| Crystal | Space group | Case | Method | Remark | Result |
|---|---|---|---|---|---|
| Si2CGe | P-4m2 | biaxially strained by +1% in the (001) plane | PET-OMAD-S (machine-learned potential) | - | strain energy E_s 1.756 meV atom⁻¹; average in-plane normal stress (+ tensile, − compressive) 1.833 GPa |
| iron palladium | Pm-3m | - | SCAN | not the ground state; doubtful: it includes the strain energy of another functional's geometry | enthalpy of formation -0.09 eV/atom |
| Hg6SeS2Te3 | P31m | - | Stillinger-Weber (force field) | - | G_VRH 16.17 GPa; Young's modulus (Voigt–Reuss–Hill average) 43.74 GPa; stiffness matrix element C11 69.32 GPa; stiffness matrix element C12 39.08 GPa; stiffness matrix element C13 36.90 GPa; stiffness matrix element C33 79.17 GPa |
| In2NBr | P-6m2 | - | r²SCAN+rVV10 | - | enthalpy of formation -0.15 eV/atom |